First-principles data

We ran HISS on interstitial H near the Ge(001)/GeO2 interface (0.3 Å from interface 2 in a-GeO2, bonded to 1 O for q = +1 and to 1 O for q = -1) (remark: one site in one model; shallow levels aren't counted) and found that its Fermi-level-independent charge state within the band gap of Ge is 1 e.